crystal & symmetry & system & method & remark & result \\
\hline
ionizing collision of an electron with a free BO(OH) molecule producing B(OH) + O⁺ + 2e & - & - & r2SCAN-D4//ωB97X-D3(BJ) & not checked against measurements & thermochemical threshold at 0 K 21.55 eV \\
hydroxylated monoclinic HfO2(-111), with 2.3 terminal OH and 2.3 bridging OH per nm² & - & surface O atom (bonded to Hf, and to Hf of the adsorbate; level with the adsorbate-free surface's top heavy atom) beside the adsorbed product of the step (O)2Hf(C5H5)(NMe2)* + H2O → (O)2Hf(C5H5)(OH)* + HNMe2 (earlier: HfCp(NMe2)3 binds at O-H and loses NMe2 as HNMe2, then the grafted group loses NMe2 as HNMe2 to another O-H), coverage 0.76 per nm² & r2SCAN+rVV10 & the product may have lower forms & oxygen–hafnium bond length 2.01 Å; interatomic distance of the O-Hf bond (substrate to adsorbate) 1.93 Å \\
an extra H atom in amorphous Ta4N5 & - & in one cell, at the highest saddle of the easiest endless path, with nearby atoms N 1.25, N 1.36, Ta 2.06, Ta 2.40, Ta 2.59 Å away, without zero-point energy & r2SCAN & not checked against measurements; for H in metallic glasses such barriers are mostly above the measured ones; a learned potential made the glass & activation energy for permeation per atom relative to H$_{2}$ gas 1.72 eV; activation energy for diffusion 1.97 eV \\
AlP & F-43m & 90° Shockley partials, Burgers vector 1/6⟨112⟩, line along ⟨110⟩, glide plane (111), core structure: glide set, with the single-period reconstruction, dipole array with cores 19 Å apart & r2SCAN & not checked against measurements; the cell has little or no gap, so it may not be converged & minimum bond angle at the P core 97 °; upper limit of the bond-angle range at the P core 133 ° \\
Si$_{2}$H$_{6}$(ads) → SiH$_{3}$SiH$_{2}$(ads) + H(ads) on TiSi$_{2}$(111) (C54 phase, Si termination, Cl precoverage 10.3 nm⁻²) & - & surface cell area 1.36 nm² & r2SCAN+rVV10//rev-vdW-DF2 & the same calculation in rev-vdW-DF2 missed its lab check on clean surfaces' barriers; the layer has a lower arrangement that the search missed; the barrier may be too high, as the path starts above the reactants' lowest state; the surface itself rearranges; counts from the reactant's rearranged layer; the top may be too high, as its layer is in a higher form than the reactant's; may include a further rebuilding of the surface; it binds differently on the clean surface & transition-state energy relative to that on the clean surface, both referenced to the gas phase 1.91 eV \\
amorphous phase of In-Ga-Zn-O with 1:1:4 cation stoichiometry & - & O atom (bonded to 4 Zn; 3.18 Å from the defect) at an O vacancy holding one H (charge +1; as H on metal; the missing O was bonded to 2 Ga and 1 Zn; nearest metals Zn at 1.9 Å, Ga at 1.9 Å, Ga at 1.9 Å, Ga at 3.2 Å and Ga at 3.4 Å) & LAK on r2SCAN geometries & such values missed their lab check; a learned potential made the glass & nuclear quadrupole coupling constant C_Q of ¹⁷O -2.80 MHz \\
aqueous [In(OH)$_{3}$(NH$_{2}$)]⁻ → [InF(OH)$_{3}$]⁻ conversion by HF with release of NH$_{3}$ & - & 1 M undissociated species in pure water, implicit solvent only & LC-ωPBE-D3(BJ)/SMD//B3LYP-D4 & checked against only a few measurements; the continuum hydrates HF too weakly; continuum solvation is poor at so high a charge & reaction free energy at 25 °C -100.5 kJ/mol \\
unsupported 8-cation-layer (011) slab cleaved from ferroelectric o-Hf$_{0.5}$Zr$_{0.5}$O$_{2}$ (Pca21) & - & polar axis [001], Hf planes alternating with Zr planes, 1×2 cell, 1 × (O²⁻ adsorbed on the + face, O²⁻ removed from the − face) per 75 Å² cell & r2SCAN+rVV10 & not checked against measurements & surface formation energy (mean of both faces) 1.89 J/m²; energy measured from that of the bulk P21/c monoclinic structure 592.5 meV per cation; ΔE$_{bulk}$ of the parent phase relative to the m-phase (P21/c) 38.7 meV per cation; ΔE$_{vac}$ (P+ surface minus P− surface) -0.18 eV \\
amorphous SiOₓ with x = 1.5 (modelled as Si44O66) & - & reaction Si-O + HF → Si-F + H-O of one molecule with one Si-O bond, at one 1.64 Å bond picked as typical, with the attacked Si bonded to 4 O, and the leaving O to 2 Si at an angle of 124° to the bond & r2SCAN+rVV10 & this method missed its lab check on reaction energies; the glass is a bond-switching model & ΔG of reaction at 25 °C, 1 bar per gas 0.74 eV; ΔG of reaction at 400 °C, 1 bar per gas 1.29 eV; ΔG of reaction at 900 °C, 1 bar per gas 1.99 eV \\
interstitial Cl in amorphous In-Ga oxide (In:Ga = 1:1) & - & at a site where it rests at charge -1 as a chloride ion, with Cl bonded to Ga at 2.24 Å, In at 2.49 Å, Fermi level at the conduction band minimum, against ½Cl2 & HISS & a learned potential made the glass; not checked against measurements; one site in one model & defect formation energy, q = -1 -0.90 eV \\
bromine transfer from adsorbed SiBrCl$_{2}$ to the Si-terminated TiSi(210) surface (b < c < a setting) to form adsorbed SiCl$_{2}$ & - & - & rev-vdW-DF2 & this method missed its lab check & E$_{a}$ from the adsorbed reactant 0.07 eV \\
Ca-doped monoclinic HfO$_{2}$ (P21/c) with Ca on 6.25% of cation sites and charge-compensating vacancies on 3.12% of O sites & - & epitaxially strained to the (001) plane of the polar phase at +2% biaxial strain, in its own lowest-energy orientation, single Hf$_{30}$Ca$_{2}$O$_{62}$ SQS & r2SCAN+rVV10 & - & cell angle beta 99.3 °; cell volume per cation 34.70 Å³; mean biaxial stress (tension positive) -0.2 GPa \\
Ge & - & C on a lattice site, experimental lattice constant, charge state 0, T$_{d}$ symmetry & r2SCAN & - & average distance between the defect C and its 4 neighbouring Ge atoms in a supercell of 64 lattice sites sampled at a single k-point 2.115 Å; total magnetic moment (spin contribution) 0 Bohr magnetons \\
amorphous phase of In-Ga-Zn-O with 4:1:1 cation stoichiometry & - & In atom (with a share of the trapped electrons; neighbours O at 2.13, 2.16, 2.18 and 2.23 Å; nearest metal Zn at 3.03 Å; 1.96 Å from the defect) at an O vacancy (charge 0; the missing O was bonded to 3 In and 1 Zn; nearest metals Zn at 1.9 Å, In at 2.0 Å, In at 2.1 Å, In at 2.3 Å and In at 3.7 Å) & LAK on r2SCAN geometries & such values missed their lab check, which had only other elements; a learned potential made the glass; it may ionize in a larger cell & ¹¹⁵In quadrupolar coupling constant C_Q 215 MHz; asymmetry parameter η of the electric field gradient tensor 0.67 \\
hydroxylated ZnO (wurtzite) (0001), 5.6 bridging OH/nm^2 & - & reaction O-H* + SiH2Cl2 → O-SiH2Cl* + HCl (first ligand exchange), 1.08 nm² surface cell & r2SCAN+rVV10 & a more strongly bound state lies off this path; the polar slab has an unscreened field & zero-point energy correction to the adsorption energy before reaction 0.09 eV \\
gas-phase dissociative ionization e⁻ + n-C4H10 → nBu + H⁺ + 2 e⁻ & - & parent molecule: butane & CCSD(T)//ωB97X-D3(BJ) & - & thermochemical threshold at 0 K 17.89 eV \\
the gas-phase dissociative electron attachment e⁻ + GeFBr2 → GeBr2 + F⁻ & - & - & CCSD(T)//ωB97X-D3(BJ) & not checked against measurements & thermochemical threshold at 0 K -0.07 eV \\
alpha-Al$_{2}$O$_{3}$ & R-3c & substitutional Cr impurity at the Al site, minimum-energy configuration at every charge state & HSE06 & the supercell may bias an open shell's anisotropy; not checked against measurements & ε(0/-1) − E$_{VBM}$ at ΔV/V = -1.5% (hydrostatic) 6.080 eV; ε(0/-1) − E$_{VBM}$ at ΔV/V = +1.5% (hydrostatic) 5.857 eV; (0/-1) charge transition level above the VBM at -2% biaxial strain in the (001) plane 6.168 eV; (0/-1) charge transition level above the VBM at +2% biaxial strain in the (001) plane 5.545 eV; (0/-1) charge transition level above the VBM at -1% strain under uniaxial stress along [100], most favorable defect orientation 5.975 eV; (0/-1) charge transition level above the VBM at +1% strain under uniaxial stress along [100], most favorable defect orientation 5.865 eV \\
an isolated pair of neutral Mg and Hg atoms & - & lowest electronic state found, relative to the separate atoms & scalar-relativistic Hartree-Fock & not checked against measurements & pair potential V(r) at r = 2 Å 3.811 eV; pair potential V(r) at r = 2.2 Å 2.166 eV; pair potential V(r) at r = 2.4 Å 1.278 eV; pair potential V(r) at r = 2.6 Å 0.792 eV; pair potential V(r) at r = 2.8 Å 0.515 eV; pair potential V(r) at r = 3 Å 0.339 eV \\
hexagonal La$_{2}$O$_{3}$ & P-3m1 & N–N defect pair (N$_{\mathrm{O}}$–N$_{\mathrm{O}}$), minimum-energy configuration at every charge state & HSE06 & the pair may not be bound; not checked against measurements & transition level ε(+2/-2) measured from the VBM 3.00 eV; dε(+2/-2)/dP, referenced to the VBM -13 meV/GPa; pressure dependence of the (+2/-2) level depth below E$_{C}$, d(E$_{C}$ − E$_{T}$)/dP 18 meV/GPa \\
amorphous phase of In-Ga-Zn-O with 4:2:3 cation stoichiometry & - & O atom (of a hydroxyl; neighbours Zn at 1.97 Å (which has 4 O), In at 2.11 Å (5 O); H at 0.967 Å; 0.97 Å from the defect) at interstitial H (charge +1; as a hydroxyl; nearest metals Zn at 2.5 Å, In at 2.6 Å, Ga at 2.6 Å, In at 3.3 Å and Ga at 3.4 Å) & LAK on r2SCAN geometries & such values missed their lab check; a learned potential made the glass; includes a lasting rearrangement of the glass & nuclear quadrupole coupling constant C_Q of ¹⁷O -6.36 MHz; asymmetry parameter η of the electric field gradient tensor 0.58 \\
substitutional fluorine impurity (F_O) in low-density (5.24 g cm⁻³) amorphous InGaZnO$_{4}$ & - & E$_{F}$ at the CBM, chemical potentials referenced to ½F$_{2}$ and ½O$_{2}$ & HISS & a learned potential made the glass; not checked against measurements & SD of E$_{form}$ over sites (charge state +1) 0.27 eV \\
silicon dangling bond with two Si neighbors and one O neighbor, near the interface between Si(001) and Al$_{2}$O$_{3}$ & - & 0.6 Å into the Si from interface 1, the upper (001) face of Si against Al2O3, total charge 0, reaction: Si• + H2O → Si-OH + H & r2SCAN+rVV10 & one path at one site in one model; the released atom ends up bonded, not free; an end point may not be fully relaxed; more than one step, with one saddle converged; not checked against measurements & energy of the transition state with respect to the neutral dangling bond plus free H$_{2}$O -0.13 eV \\
amorphous phase of In-Ga-Zn-O with 2:1:1 cation stoichiometry & - & O atom (bonded to 4 In; 3.47 Å from the defect) at an O vacancy holding one H (charge -1; as H on metal; the missing O was bonded to 3 In and 1 Ga; nearest metals In at 1.8 Å, In at 2.4 Å, Ga at 2.6 Å, In at 3.5 Å and In at 3.6 Å) & r2SCAN & such values missed their lab check; a learned potential made the glass; it may ionize in a larger cell; metals trap two of the electrons, and in HSE06 such forms are almost never as stable as charge +1; includes a lasting rearrangement of the glass & nuclear quadrupole coupling constant C_Q of ¹⁷O 4.08 MHz; asymmetry parameter η of the electric field gradient tensor 0.24 \\
CH$_{3}$C(CH)CHC(C)CH$_{2}$(a) → CH$_{3}$C(C)CHC(C)CH$_{2}$(a) + H(a) on the Ru(10-15) facet & - & - & RPBE//rev-vdW-DF2 & - & E$_{a}$ from the adsorbed reactant 0.65 eV \\
addition MoOCl$_{4}$(g) + H$_{2}$O(g) → Mo(OH)$_{2}$Cl$_{4}$(g) & - & - & PW6B95-D3(BJ)//ωB97X-D3(BJ) & not checked against measurements & ΔH$_{rxn}$ at 298 K 52.9 kJ/mol \\
Dy-doped monoclinic ZrO$_{2}$ (P21/c) with Dy on 18.8% of cation sites and charge-compensating vacancies on 4.69% of O sites & - & cell and ions relaxed to zero stress, single Zr$_{26}$Dy$_{6}$O$_{61}$ SQS cell & r2SCAN+rVV10 & not checked against measurements & mean high-frequency relative permittivity 4.65 \\
TiN (100), bare & - & reaction InMe3 → C3H8In* + H* (by C-H scission, with the H going to the surface's N; InMe3 = trimethylindium), surface cell area 1.16 nm², p = 10 Pa & transition-state theory on rev-vdW-DF2//r2SCAN+rVV10 & this method missed its lab check on sticking probabilities; with estimated vibrations & log10 of the rate constant from the adsorbed state in s⁻¹ at 250 °C 1.6 \\
second transition state in the aqueous cleavage of the Si-N bond of Si(NH2)3-NHSi(NH2)3 (a cluster model of silicon nitride) by HF with H3O⁺ & - & 3 further explicit waters, etchant at 1 mol/L, its parts already together, associative path; at this point: H transfer & ωB97M-V/SMD//B3LYP-D4 & - & WBI of the Si–N bond to the leaving group 0.76; central Si atomic charge (IAO) 1.78 e; net atomic charge of the leaving N from IAO population analysis -1.19 e \\
germanium-doped Hf$_{0.5}$Zr$_{0.5}$O$_{2}$, monoclinic P21/c polymorph, 9.38% cation-site doping & - & cell and ions relaxed to zero stress, single Zr$_{15}$Hf$_{14}$Ge$_{3}$O$_{64}$ SQS cell & LDA & not checked against measurements & mean high-frequency relative permittivity 5.09 \\
gas-phase reaction WOI3 → WOI2 + I & - & - & ωB97M(2)//PBE0-D3(BJ) & not checked against measurements & enthalpy of reaction at 298 K 250.0 kJ/mol \\
amorphous In-Ga-Zn oxide (In:Ga:Zn = 1:3:2) & - & Ga atom (neighbours O at 1.84, 1.85, 1.85 and 1.87 Å; nearest metal Ga at 2.96 Å), defect-free, quenched sample 7 & r2SCAN & not checked against measurements; a learned potential made the glass & initial-state Ga 1s core-level binding energy shift relative to the Ga average in the defect-free film 0.12 eV \\